Computed values

Calculations on an O atom (bonded to 1 In, 1 Ga and 1 Zn at 1.81 to 2.06 Å) in a-InGaZnO (In:Ga:Zn = 2:3:1) (melt-quench model no. 7, without defects) with r2SCAN with semicore states (remark: such values missed their lab check; a learned potential made the glass) yield a nuclear quadrupole coupling constant C_Q of ¹⁷O of 5.14 MHz.
Calculations on an O atom (bonded to 1 In and 2 Ga; 3.02 Å from the defect) at an O vacancy holding one H (charge -1; as H on metal; the missing O was bonded to 1 In and 2 Ga; nearest metals Ga at 1.3 Å, Ga at 2.0 Å, In at 2.2 Å, Ga at 3.5 Å and Ga at 3.6 Å) in a-InGaO (In:Ga = 1:5) with DFT-r2SCAN (remark: such values missed their lab check; a learned potential made the glass; metals trap two of the electrons, and in HSE06 such forms are almost never as stable as charge +1) yield a nuclear quadrupole coupling constant C_Q of ¹⁷O of 3.73 MHz and a η (EFG) of 0.27.
With r2SCAN with semicore states, we obtain for an O atom (bonded to 2 Ga and 1 Zn at 1.83 to 1.98 Å) in a-GaZnO (Ga:Zn = 2:1) (melt-quench model no. 6, without defects) (remark: such values missed their lab check; a learned potential made the glass) a nuclear quadrupole coupling constant C_Q of ¹⁷O of 6.42 MHz.
Calculations on an O atom (bonded to 3 Ga at 1.83 to 1.90 Å) in a-InGaZnO (In:Ga:Zn = 1:4:1) (melt-quench model no. 5, without defects) with LAK on r2SCAN geometries (remark: such values missed their lab check; a learned potential made the glass) yield a nuclear quadrupole coupling constant C_Q of ¹⁷O of 5.22 MHz.
With HSE06 on r2SCAN geometries, we obtain for an O atom (bonded to 3 In and 1 Ga; 2.36 Å from the defect) at an O vacancy holding two H (charge 0; as two H on metals; the missing O was bonded to 2 In and 2 Ga; nearest metals In at 1.9 Å, Ga at 2.1 Å, In at 2.1 Å, Ga at 2.9 Å and Ga at 3.4 Å) in a-InGaO (In:Ga = 2:1) (remark: such values missed their lab check; a learned potential made the glass; includes a lasting rearrangement of the glass) a nuclear quadrupole coupling constant C_Q of ¹⁷O of -2.01 MHz.
With LAK on r2SCAN geometries, we obtain for an O atom (bonded to 1 In and 2 Ga at 1.83 to 2.16 Å) (the higher in coupling of 2 such) in amorphous In-Ga oxide (In:Ga = 1:2) (defect-free, quenched sample 6) (remark: such values missed their lab check; a learned potential made the glass) a nuclear quadrupole coupling constant C_Q of ¹⁷O of 5.14 MHz.
With LAK on r2SCAN geometries, we obtain for an O atom (bonded to 2 Ga and 1 Zn; 3.28 Å from the defect) at interstitial H (charge +1; as a hydroxyl; nearest metals Ga at 2.4 Å, Zn at 2.5 Å, Zn at 2.5 Å, Ga at 2.6 Å and Ga at 2.8 Å) in a-GaZnO (Ga:Zn = 5:1) (remark: such values missed their lab check; a learned potential made the glass; the sign means little, as η is near 1) a nuclear quadrupole coupling constant C_Q of ¹⁷O of -3.45 MHz.
Calculations on an O atom (bonded to 2 Ga and 1 Zn; 2.97 Å from the defect) at an O vacancy (charge +2; the missing O was bonded to 1 Ga and 2 Zn; nearest metals Ga at 2.3 Å, Zn at 2.4 Å, Zn at 2.9 Å, Ga at 2.9 Å and Ga at 3.1 Å) in a-GaZnO (Ga:Zn = 1:1) with LAK on r2SCAN geometries (remark: such values missed their lab check; a learned potential made the glass) yield a nuclear quadrupole coupling constant C_Q of ¹⁷O of 4.91 MHz.